| Compound | Space group | Case | Functional | Enthalpy of formation [eV atom⁻¹] | experiment |
|---|---|---|---|---|---|
| monoclinic MoNb2TiO10 | P21, monoclinic | - | rev-vdW-DF2 | -2.62 | - |
| orthorhombic W26C27H | Amm2, orthorhombic | non-spin-polarized | r²SCAN | -0.08 | - |
| triclinic Be3ZnCdS5 | P1, triclinic | - | r2SCAN+rVV10 | -1.06 | - |
| HgZnTi5N4 | P3m1 | - | r²SCAN | -1.47 | - |
| ZnInF3 | Pm-3m | - | r²SCAN | -2.24 | - |
| rhombohedral GeSbTe2I | R-3m, rhombohedral | - | r2SCAN+rVV10 | -0.16 | - |
| orthorhombic Co4La3Si2B2Br | Amm2, orthorhombic | - | r²SCAN | -0.71 | - |
| tetragonal Y4ON3 | I4/mmm, tetragonal | - | r²SCAN | -2.31 | - |
| orthorhombic SnMn2N3 | Cmc21, orthorhombic | - | r²SCAN | -0.20 | - |
| trigonal Sn6NbZr3Y6 | P312, trigonal | - | r²SCAN | -0.71 | - |
| trigonal Cu2Ti2Sc2C3 | P-3m1, trigonal | - | r²SCAN | -0.53 | - |
| CaGa6 | P4/mmm | - | r²SCAN | -0.29 | - |
| tetragonal BeMg15Si16As32 | P-4, tetragonal | - | r2SCANh | -0.42 | - |
| tetragonal Al4CuPtNa2Ge2 | P4/nmm, tetragonal | - | r²SCAN | -0.43 | - |
| cubic SiO2 | Ia-3, cubic | - | r²SCAN | -3.00 | SiO2 (alpha, P3121): formation enthalpy = -3.1471 eV/atom (298 K) |
| rhombohedral AlGaLi2O4 | R-3m, rhombohedral | - | HSE | -2.44 | - |
| rhombohedral CdMgTe2 | R-3m, rhombohedral | - | r2SCAN+rVV10 | -0.68 | - |
| orthorhombic Ti4Nb4C4N4H | Imm2, orthorhombic | non-spin-polarized | r²SCAN | -1.02 | - |
| tetragonal Ta17Se4S3 | P4mm, tetragonal | - | r²SCAN | -0.44 | - |
| BiNiO(AsO4) | P-1 | - | HSE | -1.37 | - |
| Y5Ni8Rh4 | I-4m2 | - | GGA-PBEsol | -0.43 | - |
| monoclinic W11TaTi8N20 | Pm, monoclinic | - | r²SCAN | -1.08 | - |
| tetragonal Pd2BaSi2 | I4/mmm, tetragonal | - | r²SCAN | -0.68 | - |
| LaYO2(CN2) | P21/c | - | r2SCAN+rVV10 | -2.38 | - |
| orthorhombic Ga2CaO4 | Cmcm, orthorhombic | - | r²SCAN | -2.40 | - |
| orthorhombic Nb16N17 | Pmm2, orthorhombic | - | r²SCAN | -1.30 | - |
| ZrGa2Al | P-3m1 | - | r²SCAN | -0.48 | - |
| tetragonal Al2FeTe | P4/nmm, tetragonal | - | r²SCAN | -0.22 | - |
| triclinic Mo4W2LiNa3Se8 | P-1, triclinic | - | r²SCAN | -0.81 | - |
| rhombohedral Al5NiCo2Fe2 | R-3m, rhombohedral | - | r²SCAN | -0.43 | - |
| Mo5N6 | P63/mcm | - | r²SCAN | -0.47 | - |
| trigonal ZrHf2Ge2C2 | P-3m1, trigonal | - | r²SCAN | -0.64 | - |